At the PET-OMAD-S (machine-learned potential) level, W₃TaSi₈ [P4/mmm] shows an elastic stiffness coefficient c44 of 163.6 GPa, a Poisson's ratio (Voigt–Reuss–Hill average) of 0.197, a longitudinal sound speed in the polycrystalline material of 6.502 km s⁻¹, an isotropic aggregate V_S of 3.993 km s⁻¹ and a Θ_D (elastic) of 549.4 K.
According to PET-MAD-S 1.6 (machine-learned potential), TiTa₂Ru [Immm] (remark: without LO-TO splitting) has a highest phonon wavenumber at q = 0 (without LO–TO splitting) of 258 cm^-1.
At the OFR2 level, ordered Ga₀.₅Al₀.₅BSb₂ [Amm2] shows a mean atomic volume of 23.2 Å3/atom.
At the DFT-PBEsol level, ScHfS [P4/nmm] shows an elastic stiffness coefficient c33 of 115.3 GPa, an elastic stiffness coefficient c44 of 45.13 GPa, a polarization-averaged intraband plasma energy of 3.750 eV, an in-plane Drude plasma frequency of 4.489 eV, a c-axis Drude plasma frequency of 1.368 eV and a direction-averaged ρλ of 16.76 10⁻¹⁶ Ω m².